At the hybrid DFT (HSE06) level, the (010) surface of Hf3WC4 (space group C2/m) (6.4 Å film) shows a D(E) averaged from about 0.2 eV below to about 0.2 eV above EF of 0.282 states/eV per atom. According to rVV10, the (100) surface of NpNi2Ge2 (space group I4/mmm) (4.0 Å film) (remark: not the ground state) has a D(E) averaged from about 0.2 eV below to about 0.2 eV above EF of 1.019 states/eV per atom, a spin polarization around the Fermi energy of 28.73 % and a largest local magnetic moment (spin contribution) of 3.600 μB. At the DFT-PBEsol level, the (11-20) surface of CoPd (space group P-6m2) (5.3 Å film) shows a D(E) averaged from about 0.2 eV below to about 0.2 eV above EF of 1.106 states/eV per atom and a largest local magnetic moment (spin contribution) of 2.099 μB. At the DFT-PBEsol level, the (1 0 0) facet of barium nickel gold phosphide BaNiAuP (space group P4/nmm) (5.8 Å thin film) shows a D(E) averaged from about 0.2 eV below to about 0.2 eV above EF of 0.447 states/eV per atom.